a-InGaZnO₄ at a low density of 5.24 g/cm³, Ga atom (neighbours O at 1.92, 1.93, 2.03 and 2.15 Å; H at 1.59 Å; nearest metal Zn at 2.95 Å; 1.59 Å from the defect) at an O vacancy holding two H (charge 0; as two H on metals; the missing O was bonded to 2 Ga and 1 Zn; nearest metals Ga at 1.9 Å, Zn at 2.1 Å, Ga at 2.2 Å, In at 3.4 Å and Ga at 3.7 Å) by r2SCAN ΔSCF (remark: not checked against measurements; a learned potential made the glass) -> core-level Ga 2p binding-energy shift (relative to its element's mean in the defect-free film) 0.28 eV